Calculated properties

LaZrGa [P4/nmm] / DFT (r2SCAN) / ⟨μ_spin(La)⟩ including induced moments: 0.41 μ_B
Hf2Fe2CoRhAl2 [P-4m2, no. 115] / DFT (r2SCAN) / bulk/shear modulus ratio: 1.55 / longitudinal wave speed c_L: 5.95 km/s / transverse sound velocity: 3.50 km/s / mean acoustic wave velocity: 3.88 km/s / Debye temp.: 482 K / κ_L,min: 1.3 W/m-K
NbSeI [R3m] / hybrid DFT (HSE06) / max. abs. magnetic moment per Nb atom (within atomic spheres): 0.47 μ_B
Hf2PSe2 [R-3m] / r2SCAN+rVV10 / shear modulus: 33.1 GPa / Young modulus: 81.6 GPa / Poisson's ratio: 0.23 / D_calc: 8.28 g/cm3 / K: 43.4 GPa / universal elastic anisotropy index: 3.0